- GaF3(01-12) slab with one more GaF3 unit, reaction GaI3* → GaI3(g) at the added Ga atom (originally bonded to 6 F), in-plane supercell area: 2.01 nm2: ωB97M-V//r2SCAN+rVV10 (remark: not checked against measurements; a state may be metastable) desorption energy of the etching product 1.93 eV
- [As(C4H3O6)(OH)]⁻ anion in water, trigonal pyramidal, singlet, ligand bound by 1 alcohol O and 1 carboxyl O, protonated at alcohol O; ligand, in any protonation state: L-tartrate: B3LYP-D4/C-PCM with no outer waters bond distance d(O–H) for the H with the most positive atomic charge 0.984 Å, zero-point energy (ZPE) 249.3 kJ mol⁻¹, co-ordination number of the arsenic centre 3
- cubic elemental rhodium (Rh) (Fm-3m, cubic), decohesion at a (111) layer of calcium atoms substituting for rhodium, 4.0 Ca atoms/nm² (1 per 4 primitive surface cells), charge-neutral supercell, cleaved between atomic layers 2.19 Å apart: DFT (r2SCAN) (remark: not checked against measurements; r2SCAN probably overstates the clean faces' magnetism) change in unrelaxed cleavage energy per Ca atom with respect to the pristine crystal -0.81 eV, maximum traction under rigid separation 28.7 GPa, peak traction change Δσ_max/σ_max,0 relative to the pure crystal -16.8 %
- monoclinic HfO2 (P21/c), Os on Hf's site, charge +2, spin 1, about C1 symmetry, nucleus: O with 1 Os at 1.97 Å and 2 Hf at 2.12 Å, 1.97 Å from the atom with the most spin: r2SCAN on HSE06 geometries ¹⁷O quadrupole coupling constant -5.47 MHz, atomic spin population (Voronoi partitioning) 0.061 electrons
- monoclinic zirconium(IV) oxide, Sc_Zr–V_O complex, charge 0, spin 1/2, on the O site with 3 Zr at a mean 2.09 Å, about C1 symmetry, nucleus: Zr with 7 O at 2.06 to 2.27 Å, 3.4 Å from the atom with the most spin: DD-PBE0 on HSE06 geometries (remark: hardly checked against measurements for such a metal; the orbital term is left out, and may be large; the isotropic part lacks core polarization) axial hyperfine parameter b of ⁹¹Zr (defined by A∥ = a + 2b) -0.43 MHz
- wurtzite aluminium nitride, Pt_i center, defect charge q = 0, orientation-averaged: r2SCAN + T-matrix and Boltzmann transport (remark: this method missed its lab check; rough, as it's largely extrapolated to long waves) κph (T = 300 K, n_def = 1 × 10²¹ cm⁻³) 16.8 W/(m·K)
- LiNbO3-type lithium metatantalate, Fe_Ta center: hybrid DFT (HSE06) (remark: a further charge may be stable; this method missed its lab check) lowest stable charge state q -3 e
- an extra Al atom in phosphosilicate glass with one P to eight Si, charge +2, Fermi level at mid-gap, mean over cells' lowest sites: PBEsol on r2SCAN geometries (remark: not checked against measurements; the glass is a bond-switching model) heat of solution relative to bulk Al 1.36 eV
- Ti on the Ni sublattice at the Σ7 (321)[-111] symmetric tilt GB of CsCl-ordered NiAl, areal solute density 1/0.92 nm⁻²: DFT (r2SCAN) (remark: not checked against measurements) ΔW_sep per solute atom (Rice-Wang), solute at the most stable site of either fracture surface, negative for embrittlement 0.20 eV, change in the Griffith work of interfacial separation due to the solute (most stable site on either fracture surface) 0.03 J m⁻², surface segregation energy from a substitutional site in bulk NiAl, solute at its most stable site on either fracture surface (negative if bound) -0.99 eV
- amorphous 1:3:6 indium-gallium-zinc oxide, O atom (bonded to 1 In and 2 Ga; 3.83 Å from the defect) at an O vacancy (charge 0; the missing O was bonded to 1 Ga and 3 Zn; nearest metals Zn at 1.5 Å, Ga at 2.2 Å, Zn at 2.4 Å, Zn at 2.6 Å and Ga at 3.1 Å): DFT (r2SCAN) (remark: such values missed their lab check; a learned potential made the glass; it may ionize in a larger cell) C_Q(¹⁷O) 4.81 MHz, quadrupolar asymmetry parameter ηQ 0.38
- polar orthorhombic (Pca21) Hf0.5Zr0.5O2 with Ce on 12.5% of the cation sites, +2% biaxially strained (001) film, disorder represented by a single Hf14Zr14Ce4O64 SQS, concerted polarization flip, polar and spacer layers exchanging roles: r2SCAN+rVV10 (remark: not checked against measurements; the path passes a structure below both polar states) polarisation switching barrier 15.3 meV per formula unit
- non-crystalline Ga-Zn oxide of metal composition Ga:Zn = 5:1, Zn atom (bonded to 5 O at 1.92 to 2.27 Å), quenched sample no. 7, free of defects: HSE06 on r2SCAN geometries (remark: such values missed their lab check; a learned potential made the glass; the sign means little, as η is near 1) C_Q(⁶⁷Zn) 16.4 MHz
- α-Al2O3 (surface orientation (1-102), no adsorbates), ordered monolayer of the amine C8H19N (R-NH2 → RNH2*, R = octyl), coverage 2.74 molecules nm⁻², 2 per surface cell: rev-vdW-DF2 (remark: this kind of calculation missed its lab check; such changes were mostly too negative) ΔΦ (vacuum level shift, no band bending) -1.70 eV
- 4H-carborundum, vanadium dopant on a silicon site adjacent to the fluorine interstitial, 4H polytype, charge -2, spin 1, on the hexagonal site of Si, about Cs symmetry, nucleus: V with 1 F at 1.92 Å and 4 C at 2.03 to 2.09 Å, part of the defect and with the most spin: hybrid DFT (HSE06) (remark: transition-metal guests' couplings missed their lab check; the orbital term is left out, and may be large) ⁵¹V HFC tensor eigenvalue with the smallest absolute value -59.8 MHz, middle ⁵¹V HFC tensor eigenvalue (sorted by absolute value) -82.0 MHz, ⁵¹V HFC tensor eigenvalue with the largest absolute value -85.4 MHz, core part of the ⁵¹V Fermi-contact hyperfine constant AFC -233 MHz
- AlCl3 adsorbed on Al-terminated γ-TiAl(110) precovered with 8.8 Cl per nm², periodic surface cell of 1.37 square nanometres: r2SCAN+rVV10//rev-vdW-DF2 (remark: the same calculation in rev-vdW-DF2 missed its lab check on clean surfaces; the surface itself rearranges; the layer rearranges into a higher form than its reference, and a lower one may exist; an adsorbed state may be short-lived; the layer has a lower arrangement that the search missed; the search may have missed a lower arrangement of the layer; may include a further rebuilding of the surface; the layer is metastable; the slab's lower magnetic state isn't used) E_ads (negative if bound) -1.09 eV, adsorption energy relative to that on the clean surface (positive = destabilized) 1.03 eV
- zero-bias junction of FE Hf0.5Zr0.5O2(001) (Pca2_1) with N-terminated MoN(0001) on both sides, ferroelectric: ordered alloy, 8 cation layers, single domain, electrodes: NiAs-type MoN strained to the ferroelectric, interfaces: abrupt, polarization reference: cubic fluorite: r2SCAN+rVV10 (remark: not checked against measurements; the electrode is strained by up to 8.1%; an electrode reconstructed) out-of-plane electric field in the film (negative when opposite to the polarization) 3.9 MV/cm